compound  space group  system  method  remark  result
beta-Si₃N₄  P6₃/m  N self-interstitial, spin magnetic moments of 1 and 0 μB in charge states 0 and -1, respectively, metastable in charge state 0  DD-r²SCAN  -  mass-weighted displacement ΔQ between the charge states (0/-1) 2.27 amu^½ Å; largest displacement of an atom between the charge states (0/-1) 0.33 Å
amorphous indium-zinc oxide (1:3 In:Zn)  -  O atom (bonded to 4 Zn at 1.95 to 1.97 Å), pristine, quenched model 2  HSE06 on r²SCAN geometries  such values missed their lab check; a learned potential made the glass  quadrupole coupling C_Q of ¹⁷O 3.62 MHz
diamond cubic Si  Fd-3m  Te on Si's site next to a vacancy of Si, charge -1, spin 1/2, about Cs symmetry  hybrid DFT (HSE06)  -  net spin on all the Si atoms 0.98 electrons; net spin on all the Te atoms 0.02 electrons
bare RuAl(110)  -  O atom (in CO; bonded to C) of reacted Co(CO)3(NO) (split into C2CoNO3 (on Al and Ru) and CO (on Ru)), coverage 1.00 per nm²  RPBE ΔSCF on r²SCAN+rVV10 geometries  its lab check passed, but had no case like this; other products may be lower  core-level O 1s binding energy (from the Fermi level, calibrated to one measured line) 531.70 eV
dehydrated amorphous SiO₂ with strained, exposed Si sites and 1.4 free OH/nm²  -  C atom (bonded to 3 H and C; one of 4 alike) of intact adsorbed Hf(NEtMe)4, 0.69 nm⁻² coverage  r²SCAN ΔSCF on r²SCAN+rVV10 geometries  not checked against measurements; one small patch, and a learned potential made the glass; the surface is metastable, as it has a lower form; at best metastable, as a reacted form is lower  core-level C 1s binding-energy shift (relative to C bonded to 3 H and C in gaseous Hf(NEtMe)4) 0.11 eV; initial-state part of the C 1s shift (relative to C bonded to 3 H and C in gaseous Hf(NEtMe)4) 0.71 eV; final-state (screening) part of the C 1s shift (relative to C bonded to 3 H and C in gaseous Hf(NEtMe)4) -0.60 eV
gas-phase reaction Bi(OEt)3 → Bi(OH)(OEt)2 + C2H4  -  -  transition-state theory on CCSD(T)//PBE0-D3(BJ)  not checked against measurements  log10 of the high-pressure rate constant in s⁻¹ (200 °C) -14.5; log10 of the high-pressure rate constant in s⁻¹ (300 °C) -9.6; log10 of the high-pressure rate constant in s⁻¹ (400 °C) -6.1
Sn_S in free-standing monolayer penta-PdS₂  -  -  rev-vdW-DF2  such values missed their lab check  transition level above valence band (+1/0) -0.60 eV; transition level below conduction band (+1/0) 1.90 eV; transition level relative to the vacuum level (+1/0) -6.38 eV; transition level above valence band (0/-1) 1.22 eV; transition level below conduction band (0/-1) 0.08 eV; transition level relative to the vacuum level (0/-1) -4.56 eV
GaInZnO₄  R3m  Ce-on-Zn substitution  r²SCAN with HSE06 band edges  a further charge may be stable; not checked against measurements  highest stable charge 2 e; lowest stable charge 1 e
the aqueous cleavage of the Si-H bond of SiH(SiH3)2-H (a cluster model of silicon) by HF2⁻  -  no further explicit waters, etchant at 1 mol/L, associative path  r²SCAN-D4/SMD//B3LYP-D4  this method missed its lab check; with so few waters the separated reactants lie too high, so the etchant seems too reactive  Gibbs energy barrier at 25 °C (largest rise from the reactants or any minimum reached first) 78.9 kJ/mol; log10 of the Eyring rate per bond in s⁻¹ (25 °C, 1 mol/L of etchant) -1.0
homogeneous gas-phase protolytic reaction between WOF₄ and HCl producing WOClF₃ and HF  -  -  PBE0-D3(BJ)//ωB97X-D3(BJ)  the same calculation in ωB97M-V missed its lab check on transition metals' reaction enthalpies  reaction enthalpy at 298 K 20.8 kJ/mol
clean Mo(110)  -  reaction [C4H9S]* + MoOF4 → F* + [C4H9S]MoOF3* at a full inhibitor layer of butanethiol (bound by BuSH → C4H9S* + ½ H2; 5.9 per nm²), less one molecule per cell,, 1.54 nm² supercell, gas pressure 10 Pa  transition-state theory on r²SCAN+rVV10  not checked against measurements; a structure isn't fully relaxed; from a constrained structure, not a true saddle; the top may be a constrained point on the way into the layer; with estimated vibrations  log10 of the reverse rate constant in s⁻¹ (400 °C) -0.6; log10 of the reaction probability per collision (400 °C) 0.0
HfO₂(1̄11) (monoclinic, hydroxylated, 2.3 terminal OH nm⁻² + 2.3 bridging OH nm⁻²)  -  surface Hf atom (bonded to 6 O, and to O of the adsorbate; 1.9 Å below the adsorbate-free surface's top heavy atom) beside the adsorbed product of the step O-Hf(NEt2)3* + H2O → O-Hf(NEt2)2(OH)* + HNEt2 (earlier: Hf(NEt2)4 binds at O-H and loses NEt2 as HNEt2), 0.76 nm⁻² coverage  r²SCAN ΔSCF on r²SCAN+rVV10 geometries  its lab check passed, but had no case like this; its calibration, in a metal, may not carry over; the product may have lower forms; less sure for a transition metal in a compound  core-level Hf 4f7/2 binding energy (from the vacuum level of the adsorbate-free surface, calibrated to one measured line) 21.31 eV
aqueous [WF6(H2O)]  -  capped trigonal prismatic, singlet  B3LYP-D4/C-PCM with no outer waters  -  O-H bond length of the most positive H 0.975 Å; zero-point energy 104.9 kJ/mol; coordination number of W 7
the aqueous cleavage of the Si-Si bond of SiH(OH)-SiH2 in the ring SiH(OH)(SiH2)4 (a cluster model of amorphous silicon) by OH⁻  -  3 further explicit waters, etchant at 1 mol/L, direct path with no adduct  LC-ωPBE-D3(BJ)/SMD//B3LYP-D4  this method missed its lab check; the change with temperature is unreliable; a lower path may exist  log10 of the Eyring rate per bond in s⁻¹ (80 °C, 1 mol/L of etchant) 1.1
M-phase (P21/c) ZrO₂ (010) film with 7 layers of metal ions and vacuum on both sides  -  clean slab  HSE06 on r²SCAN+rVV10 geometries  this method missed its lab check; the k-mesh can miss a band edge  ionisation energy (from the bulk band edge, mean of both faces) 8.82 eV
gas-phase reaction AlMe2(OSiH3) → AlMe(OSiH3) + Me  -  -  CCSD(T)//PBE0-D3(BJ)  not checked against measurements  bond dissociation enthalpy at 298 K 345.5 kJ/mol
Gd-doped monoclinic Hf₀.₅Zr₀.₅O₂ (P21/c) with Gd on 18.8% of cation sites and charge-compensating vacancies on 4.69% of O sites  -  fully relaxed, single Hf₁₃Zr₁₃Gd₆O₆₁ SQS  hybrid DFT (HSE06)  not checked against measurements; 4f levels left out  calculated band gap (counting any defect levels) 5.3 eV
O₂ substituting for S in freestanding monolayer 2H-MoS₂  -  -  r²SCAN+rVV10  not checked against measurements  formation energy when neutral (from O2 gas and α-S) -1.89 eV
Si₂I₆ as a crystalline solid  -  molecular crystal, space group R3̄, Z = 1 in the primitive cell  PBE0-D4//rev-vdW-DF2  the same calculation in rev-vdW-DF2 missed its lab check on differences between like compounds  static sublimation energy (no vibrations) 132.2 kJ/mol; sublimation enthalpy at 298 K 127.3 kJ/mol; D4 dispersion part of the static sublimation energy 141.7 kJ/mol
bare Ru(0001)  -  reaction AcOH → OAc* + H* (by O-H scission; AcOH = acetic acid), 1.01 nm² cell  rev-vdW-DF2//r²SCAN+rVV10  not checked against measurements  reaction energy (from the separated reactants to the adsorbed products, with the surface annealed) -1.93 eV
one Cr atom on free-standing monolayer 1H-MoS2 with a 21.8° tilt boundary of pentagons and heptagons, with S-S bonds  -  at its deepest site  r²SCAN+rVV10  -  distance from the sheet's mid-plane 0.00 Å; Bader charge of Cr 1.01 e; Hirshfeld moment of Cr 2.41 μB; net spin moment 0 μB; shortest Cr-S distance 2.24 Å; shortest Cr-Mo distance 2.68 Å
ClF₃ adsorbed on the fluorinated α-Al₂O₃(0001) surface with a bridging F density of 15.3 nm⁻²  -  molecular adsorption, coverage 0.73 nm⁻²  r²SCAN+rVV10  -  deformation energy of the surface 0.00 eV; deformation energy of the adsorbate 0.00 eV; interaction energy of the deformed adsorbate and surface -0.29 eV; nonlocal dispersion term of the adsorption energy -0.18 eV; zero-point energy change on adsorption 0.02 eV; highest harmonic wavenumber of the adsorbate 742 cm-1
gas-phase dissociative electron attachment e⁻ + Si(nPr)F3 → SiF3 + nPr⁻  -  -  B2GP-PLYP-D3(BJ)//ωB97X-D3(BJ)  not checked against measurements  thermochemical threshold energy at 0 K 4.26 eV
the gas-phase dissociation NbMe4⁻ → NbMe3 + CH3⁻  -  -  ωB97M-V//ωB97X-D3(BJ)  not checked against measurements  dissociation energy at 0 K 3.60 eV
dissociative electron ionisation of an isolated OsOF₂ molecule giving neutral OsOF, F⁺ and 2 outgoing electrons  -  -  CCSD(T)//ωB97X-D3(BJ)  not checked against measurements; some of this molecule's thresholds have a large triples correction  thermochemical threshold energy at 0 K 22.07 eV
clean W(110)  -  Cl atom (bonded to Si, and to W of the surface) of intact adsorbed SiMe3Cl, 0.88 nm⁻² coverage  RPBE ΔSCF on r²SCAN+rVV10 geometries  not checked against measurements; at best metastable, as a reacted form is lower  core-level Cl 2p3/2 binding-energy shift (relative to Cl bonded to Si in gaseous SiMe3Cl, after adding the adsorbate-free surface's work function) -0.63 eV
tetragonal (P42/nmc) ZrO2 with N on 3.12% of the anion sites and H on 3.12% of the anion sites  -  Zr₃₂O₆₀N₂H₂ supercell, cell shape and volume relaxed to zero stress  hybrid DFT (HSE06)  the same calculation in r2SCAN+rVV10 missed its lab check  mean static permittivity (at fixed strain) 47.4; lowest principal static permittivity (at fixed strain) 19.7; middle principal static permittivity (at fixed strain) 60.7; highest principal static permittivity (at fixed strain) 61.9
amorphous indium-gallium oxide (1:2 In:Ga)  -  Ga atom (neighbours O at 1.80, 1.84, 1.84 and 1.88 Å; nearest metal Ga at 2.95 Å; 2.62 Å from the defect) at interstitial H (charge 0; as H on metal; nearest metals Ga at 2.1 Å, Ga at 2.5 Å, In at 2.5 Å, Ga at 2.6 Å and Ga at 3.1 Å)  LAK on r²SCAN geometries  a learned potential made the glass; the isotropic part lacks core polarization; this form is never the stable one in HSE06  isotropic ⁶⁹Ga hyperfine coupling -22.8 MHz; principal ⁶⁹Ga hyperfine value (smallest in size) -22.0 MHz; principal ⁶⁹Ga hyperfine value (middle in size) -22.9 MHz; principal ⁶⁹Ga hyperfine value (largest in size) -23.4 MHz
elementary step CH₃NC(CH₃)NC* → CH₃CNCH₃* + CN* on NiAl(110) with mixed Al/Ni termination  -  -  r²SCAN+rVV10//rev-vdW-DF2  not checked against measurements  reaction energy (each species adsorbed separately) -0.23 eV
zinc-blende AlP  F-43m  interstitial Ru  r²SCAN with HSE06 band edges  a lower state may be missing; less sure for a partly filled d or f shell; a charge may not be stable  transition level above valence band (0/-2) 2.10 eV; transition level below conduction band (0/-2) 0.18 eV
Ta(HCl)(NH)Cl₄(ads) on nitrogen-terminated ε-TaN(101̄1)  -  -  rev-vdW-DF2  -  shortest bond from adsorbate Ta to surface N 1.94 Å; shortest bond from adsorbate Ta to surface Ta 3.00 Å; shortest bond from adsorbate Cl to surface Ta 2.50 Å; shortest bond from adsorbate N to surface Ta 2.25 Å; longest Ta-Cl bond length within the adsorbate 2.84 Å; Cl-H bond length within the adsorbate 1.32 Å
gaseous IrO2(OH)  -  name: hydroxodioxoiridium  r²SCAN-D4//ωB97X-D3(BJ)  -  electronic energy of the triplet relative to the singlet 0.43 eV